MACE-MPA-0 (machine-learned potential) gives KBi2TaO6 (P4mm, No. 99) a minimum optical phonon frequency ω_min at the Γ point (imaginary modes negative) of -149.6 cm-1.
HSEsol predicts that WMoSTe3 (P3m1) (+1% uniaxial strain along [11-20]) has a theoretical minimum direct band gap of 1.176 eV.
MACE-MPA-0 (machine-learned potential) gives LaCoInGa (Cmmm) a minimum optical phonon frequency ω_min at the Γ point (imaginary modes negative) of 49.78 cm-1.
PET-OMAD-S (machine-learned potential) gives SrZrPd2Bi2 (R3m, No. 160) a volume per atom of 24.8 A^3/atom.
DFT (r2SCAN) gives CoAu2Cu (C2/m) (remark: doubtful: it includes the strain energy of another functional's geometry) an E_form of 0.21 eV atom⁻¹.
DFT (PBE) predicts that PbBi (P4/mmm, No. 123) (under biaxial strain of -3% in the (110) plane, other dimensions fixed) (remark: doubtful) has an energy relative to the unstrained structure of 18.43 meV/atom.
DFT (PBE) predicts that ZnSnSb2 (P-4m2, No. 115) has a minimum optical phonon frequency ω_min at the Γ point (imaginary modes negative) of 42.16 cm-1.
In the lab, PbF2 (cubic, Fm-3m) shows a band gap of 5.0 eV. HSE06@PBE gives α-PbF2 (Pnma, No. 62) a theoretical electronic band gap of 5.55 eV.
DFT (r2SCAN) gives WHfSSe3 (P3m1, No. 156) an electronic DOS in a window of about ±0.2 eV centered on the Fermi energy of 0.121 states/eV per atom.
rSCAN predicts that Ba2LaIrO6 (R-3) (+1.2% biaxial strain in the (0001) plane) has an electronic DOS in a window of about ±0.2 eV centered on the Fermi energy of 0.305 states/eV per atom, a near-E_F spin polarization of -99.99 % and a largest local spin magnetic moment μ_spin of 1.206 μB.
AM05 predicts that Rb2NiTe2 (Immm, No. 71) ([010] axis strained uniaxially by -2%) has an energy relative to the unstrained structure of 1.103 meV/atom and a stress along the uniaxial loading direction (positive for tension) of -0.545 GPa.
DFT (PBEsol) gives wurtzite CdO (P63mc, No. 186) (under biaxial strain of +3% in the (11-20) plane, other dimensions fixed) a minimum optical phonon frequency ω_min at the Γ point (imaginary modes negative) of 59.09 cm-1.
EAM (force field) predicts that TaW4Mo3 (Cmmm, No. 65) ([010] axis strained uniaxially by +2%) has an energy relative to the unstrained structure of 6.808 meV/atom and a stress along the uniaxial loading direction (positive for tension) of 6.832 GPa.
LAK predicts that FePtPdNi (Cmmm, No. 65) (remark: doubtful: it includes the strain energy of another functional's geometry) has an E_form of -0.11 eV atom⁻¹.
DFT (r2SCAN) gives IrCu3Al8 (C222, No. 21) a volume per atom of 14.8 A^3/atom.
PET-OMat-S (machine-learned potential) predicts that Ta5NbC3N3 (Imm2, No. 44) has an incompressibility of 286 GPa.